When Ni3Cd [I4/mmm, #139] is calculated with LDA, the density of states within about 0.2 eV of the Fermi energy is 1.228 states/eV per atom, the spin polarization near EF is -47.10 % and the maximum local spin moment is 0.323 Bohr magnetons.
We ran r2SCAN+rVV10 on WPt2Co [Cmcm] (at 4 GPa) and found that its magnetic moment is 0.48 Bohr magnetons per atom.
We ran r²SCAN on YbCo2Ga2 [I4/mmm] (-3% biaxial strain in the (001) plane, other dimensions held) (remark: doubtful: the average over energy may be far from the value at the Fermi level itself, and can even change the other way) and found that its density of states within about 0.2 eV of the Fermi energy is 1.666 states/eV per atom.
We ran MACE-MPA-0 (machine-learned potential) on TiAl2 [I4_1/amd, #141] (-2.4% biaxial strain in the (100) plane) and found that its energy relative to the unstrained structure is 11.76 meV atom⁻¹ and its mean in-plane stress σ∥ (positive = tensile) is -5.173 GPa.
We ran r²SCAN on VBSbO [P4/nmm, #129] (on the lattice of VBAsO) and found that its mean nearest-neighbour distance is 2.164 Å and its mean distance d_avg of the 4 nearest atoms from the Sb site is 2.336 Å.
When Nb5CrC3N3 [P3m1, #156] is calculated with HSE06, the calculated VBM–CBM gap is 0.00 eV.
When TaCu5 [C2/m, #12] is calculated with r²SCAN, the enthalpy of formation is 0.11 eV atom⁻¹.
We ran MACE-MPA-0 (machine-learned potential) on CoCu2AuIn2 [P-4m2, #115] and found that its average volume per atom is 16.9 A^3/atom.
We ran r²SCAN on Ca2LaInS4 [Imma] (Imma order with 62% unlike pairs) (remark: doubtful: the gap is so narrow that the bands may be crossed or inverted) and found that its calculated VBM–CBM gap is 0.09 eV.
When C9H9ClN2O2 [P-1] is calculated with r2SCAN+D3(BJ)-ATM, the orientationally averaged effective hole mass (harmonic average) is 2.820 m_e.
We ran r²SCAN on PdTe [Fm-3m, #225] and found that its density of states within about 0.2 eV of the Fermi energy is 0.574 states/eV per atom and its ⟨vF⟩ is 9.985 10⁵ m/s.
We ran PBEsol on SrLaZn2Si2 [C2/m, #12] and found that its density of states within about 0.4 eV of the Fermi energy is 0.470 states/eV per atom and its E − E(P-3m1 ordering) is 16.88 meV atom⁻¹.
We ran GW (G0W0@r2SCAN) on HgGaCl4 [P-1, #2] (at 4 GPa) and found that its calculated direct gap Eg,dir is 4.879 eV.
We ran r²SCAN on AlBN2 [P3m1, #156] and found that its enthalpy of formation is -1.07 eV atom⁻¹.
We ran PBEsol+U on GdCo2Ge2 [I4/mmm, #139] (+3% shear strain between [001] and [100]) and found that its magnetic moment is 0.00 Bohr magnetons per atom.
When Pt4AgPdPb2 [I4/mmm, #139] is calculated with LDA (remark: doubtful: it includes the strain energy of another functional's geometry), the enthalpy of formation is -0.10 eV atom⁻¹.